| Formula | Symmetry | Case | Functional | Remark | Result |
|---|---|---|---|---|---|
| MoTe4W | Pmn21 | +1% biaxial strain in the (001) plane, other dimensions held | PBE+D3(BJ) | doubtful: the cells may differ in a second way, such as a distortion that only some of them made, so their differences needn't come from the stated change | density of states within about 0.4 eV of the Fermi level 0.341 states/eV per atom; energy relative to the unstrained cell 3.394 meV/atom; mean in-plane stress, positive in tension 1.807 GPa |
| Fe4MnV | P-6m2 | +3% biaxial strain in the (0001) plane | r²SCAN | doubtful: the average over energy may be far from the value at the Fermi level itself, and can even change the other way | density of states within about 0.4 eV of the Fermi level 0.669 states/eV per atom; spin polarisation near the Fermi level -21.94 % |
| N6RuTa5 | R3 | at 6 GPa | PBEsol | - | density of states within about 0.4 eV of the Fermi level 0.399 states/eV per atom |
| C5W3Zr3 | Cm | - | r²SCAN | - | density of states within about 0.4 eV of the Fermi level 0.355 states/eV per atom |
| Cd2SnTi12Tl | P-6m2 | - | PBE | - | density of states within about 0.4 eV of the Fermi level 1.232 states/eV per atom |
| NbSi4W | P21/m | - | PBEsol | - | density of states within about 0.4 eV of the Fermi level 0.257 states/eV per atom |
| CoIr2RuSi8 | P2/m | at 2.5 GPa | PBE | - | density of states within about 0.4 eV of the Fermi level 0.427 states/eV per atom |
| CHf2N | P2/m | - | PBE | - | density of states within about 0.4 eV of the Fermi level 0.227 states/eV per atom; energy relative to the Pm order -5.770 meV/atom |
| Ag2Mg | Immm | - | PBEsol | - | density of states within about 0.4 eV of the Fermi level 0.303 states/eV per atom; energy relative to the Fd-3m structure -82.44 meV/atom |
| Sn | P4/nmm | +2% uniaxial strain along [001] | WC | - | density of states within about 0.4 eV of the Fermi level 0.515 states/eV per atom |
| As2Cl2NbV | P2/m | - | PBEsol | - | density of states within about 0.4 eV of the Fermi level 0.440 states/eV per atom; largest spin moment on one atom 1.496 μB |
| HfN3Zr2 | P2/m | -1.5% biaxial strain in the (001) plane | r²SCAN | - | density of states within about 0.4 eV of the Fermi level 0.294 states/eV per atom; energy relative to the unstrained cell 7.942 meV/atom; mean in-plane stress, positive in tension -7.218 GPa |